Simulation summary

Compound & Case & Theory & Remark & Result \\
\hline
heavily nitrogen-doped 3C-SiC (F-43m) with 0.926% silicon-site substitution (4.5×10²⁰ cm⁻³) & ordered doping, neutral 3m-symmetry centers, lattice parameters constrained to undoped r2SCAN values, excluding spin-orbit coupling & TASK on r2SCAN geometries & not checked against measurements & calculated mean in-gap impurity-band position ⟨E$_{IB}$⟩ − E$_{VBM}$ (minority spin) 0.42 eV; calculated minority-spin in-gap impurity band minimum (energy above the VBM) 0.37 eV; calculated in-gap impurity band (IB) upper edge for minority spin (VBM = 0) 0.48 eV; occupation of the minority-spin impurity band in the band gap 100 %; N contribution to the minority-spin impurity band in the band gap 20 %; in-gap IB weight on the NN atoms of N (minority spin, ↓) 24 % \\
GaN (P63mc) with Ge on 1.39% of the N sites (6.1×10²⁰ cm⁻³) & periodic array of neutral dopants, at the undoped r2SCAN lattice, no spin-orbit coupling & DFT-r2SCAN & not checked against measurements & calculated mean in-gap impurity-band position ⟨E$_{IB}$⟩ − E$_{VBM}$ (minority spin) 1.04 eV; calculated minority-spin in-gap impurity band minimum (energy above the VBM) 0.80 eV; calculated in-gap impurity band (IB) upper edge for minority spin (VBM = 0) 1.21 eV; occupation of the minority-spin impurity band in the band gap 67 %; Ge contribution to the minority-spin impurity band in the band gap 29 %; in-gap IB weight on the NN atoms of Ge (minority spin, ↓) 25 % \\
3C-SiC (F-43m) with B on 3.7% of the C sites (1.8×10²¹ cm⁻³) & periodic array of neutral dopants, at the undoped r2SCAN lattice, no spin-orbit coupling & DFT-r2SCAN & not checked against measurements; its carriers are neither clearly free nor bound; the valence band edge is ill-defined & calculated mean in-gap impurity-band position ⟨E$_{IB}$⟩ − E$_{VBM}$ (minority spin) 0.21 eV; calculated minority-spin in-gap impurity band minimum (energy above the VBM) -0.20 eV; calculated in-gap impurity band (IB) upper edge for minority spin (VBM = 0) 0.50 eV; occupation of the minority-spin impurity band in the band gap 61 %; B contribution to the minority-spin impurity band in the band gap 20 %; in-gap IB weight on the NN atoms of B (minority spin, ↓) 20 % \\